1. amorphous SiO2/HfO2 interface modified by an oxide layer of 75 at.% Ta and 25 at.% Sn on a cation basis: DFT-r2SCAN (remark: a learned potential made the glass) thickness gain 3.20 Å, formation energy E_f per cation (crystalline oxide reference) 0.345 eV
2. I4/mmm RbAgO (110) covered by Fm-3m Cu (111): r²SCAN+rVV10 minimum distance across the interface d_min 2.16 Å, interface dipole Δ 3.12 eV
3. monolayer MoS2 stacked on monolayer SnSe2: r²SCAN+rVV10 interfacial binding energy (E_b) 15.1 meV/Å^2, van der Waals gap 3.44 Å, interface dipole Δ 0.0382 eV
4. F-43m BAs(110) on Cmcm CaSO4(001): r²SCAN+rVV10 with HSE06 band edges valence band offset E_v(BAs) − E_v(CaSO4) 3.15 eV, conduction band offset E_c(BAs) − E_c(CaSO4) -3.32 eV
5. Im-3m Nb(110) on P63/mmc GaSe(0001): r²SCAN+rVV10 with HSE06 band edges (remark: this method failed a lab check: a barrier's change between two metals on one substrate) electron Schottky barrier 1.11 eV, hole Schottky barrier 0.687 eV
6. film of Rh (111) on A-type sesquioxide-type La2O3 (0001): r²SCAN+rVV10 with HSE06 band edges electron Schottky barrier 2.84 eV
7. I4/mcm TiSb2 (110) covered by Pm-3m YPd3 (100), lattice match 2: r²SCAN+rVV10 work of separation 3.14 J/m², minimum distance across the interface d_min 2.51 Å, work function of YPd3 minus that of TiSb2 0.115 eV
8. Pm-3m SrTiO3(110) on Pm-3m LaAlO3(110): r²SCAN+rVV10 with HSE06 band edges valence band offset E_v(SrTiO3) − E_v(LaAlO3) 0.0297 eV, conduction band offset E_c(SrTiO3) − E_c(LaAlO3) -1.50 eV [measured: the interface of SrTiO3 with LaAlO3: valence band offset = 0.35 eV (SrTiO3's edge is the higher, LaAlO3 film grown by molecular beam epitaxy on SrTiO3, core-level photoemission)]